Calculated properties

At the r²SCAN level, CuIrO2 (R-3m) shows a density ρ of 9.78 g/cm³, an E_compound − E_competing phases of 179 meV/atom and a cohesive energy of 4.74 eV per atom.
According to r²SCAN, CaSm2NiO6 (P21/c) has a density ρ of 6.74 g/cm³ and an E_compound − E_competing phases of 34 meV/atom.
At the LDA level, NSb3Th (P21/m, no. 11) shows a density ρ of 8.17 g/cm³, an E_compound − E_competing phases of 39 meV/atom and a total DOS at the Fermi energy of 0.20 per eV per atom.
At the GGA-PBEsol level, Mo2NZn (P63/mmc, no. 194) shows a density ρ of 9.12 g/cm³, an E_compound − E_competing phases of 160 meV/atom and a total DOS at the Fermi energy of 0.39 per eV per atom.
According to r²SCAN, GeO4Ti (I-4m2, no. 119) has a density ρ of 4.65 g/cm³, an E_compound − E_competing phases of 57 meV/atom and a cohesive energy of 5.84 eV per atom.
According to r²SCAN, AuCHf2 (Pmmn, no. 59) has a density ρ of 14.37 g/cm³, an E_compound − E_competing phases of 83 meV/atom, a cohesive energy of 6.70 eV per atom and a total DOS at the Fermi energy of 0.57 per eV per atom.
At the r²SCAN+rVV10 level, H2Zn (I-42d, no. 122) shows a density ρ of 3.28 g/cm³ and a cohesive energy of 2.04 eV per atom.
At the r²SCAN level, WC-type SeZr (P-6m2, no. 187) shows a density ρ of 7.02 g/cm³, an E_compound − E_competing phases of -141 meV/atom, a cohesive energy of 5.66 eV per atom and a total DOS at the Fermi energy of 0.08 per eV per atom.